Simulation summary

Formula & Symmetry & Case & Theory & Result & lab value \\
\hline
4H-zinc monosulfide & P6$_{3}$mc & - & PET-OMat-S (machine-learned potential) & ΔE relative to R3m (form 1) -0.20 meV/atom & - \\
InGaP$_{2}$ & P3m1 & - & HSE06+D3(BJ) & theoretical band gap 1.51 eV & InGaP2 (phase not stated): band gap 1.83 eV (p-type layer in tandem cell) \\
Al$_{2}$Cu & P$\bar{3}$m1 & +1.5% biaxial strain in the (11-20) plane & DFT (PBE) & lowest Γ-point phonon frequency excluding acoustic modes (imaginary reported as negative) 146.5 cm⁻¹ & - \\
α-molybdenum diboride & - & +2.25% shear strain between [0001] and [11-20] & r2SCAN meta-GGA & near-Fermi-level density of states (DOS, window half-width ≈ 0.2 eV) 0.476 states/eV per atom; average v$_{F}$ 6.636 10⁵ m/s; strain-induced change in total energy 2.101 meV/atom; τ$_{shear}$ 3.461 GPa & - \\
Nd$_{2}$Cr$_{12}$AsP$_{6}$ & Pm & - & DFT (PBE) & formation enthalpy -0.48 eV/atom & - \\
NbWSi$_{4}$ & Amm2 & -1.2% biaxial strain in the (010) plane & DFT (PBE) & near-Fermi-level density of states (DOS, window half-width ≈ 0.2 eV) 0.580 states/eV per atom; mean biaxial stress (tension positive) -3.938 GPa & - \\
CsInCl2 & Cmcm & - & PET-MAD-S 1.6 (machine-learned potential) & volume per atom 35.6 Å3/atom & - \\
ZrS2 & - & sheet, +4% uniaxial strain along a shortest lattice vector & HSE06 hybrid DFT & conduction band minimum below the vacuum level 4.91 eV & - \\
NbWV$_{2}$O$_{8}$ & P2/m & +1.5% uniaxial strain along [100], other dimensions held & DFT (PBE) & near-Fermi-level density of states (DOS, window half-width ≈ 0.4 eV) 0.489 states/eV per atom; spin polarization around the Fermi energy 69.78 %; highest spin magnetic moment among all atomic sites 1.647 μ_B; strain-induced change in total energy 1.991 meV/atom; uniaxial stress (tension positive) 4.349 GPa & - \\
Ga$_{4}$AsSb$_{3}$ & R3m & +4.5% biaxial strain in the (0001) plane & PBE+D3(BJ) & volume per atom 29.5 Å3/atom & - \\
ZrPtSe$_{2}$Te$_{2}$ & - & 2D sheet & DFT (PBE) & formation enthalpy -0.65 eV/atom & - \\
CrTi$_{2}$TaC$_{4}$ & Cmmm & -1% uniaxial strain along [001] & DFT (PBE) & near-Fermi-level density of states (DOS, window half-width ≈ 0.4 eV) 0.310 states/eV per atom; highest spin magnetic moment among all atomic sites 1.488 μ_B; strain-induced change in total energy 1.652 meV/atom; uniaxial stress (tension positive) -4.799 GPa & - \\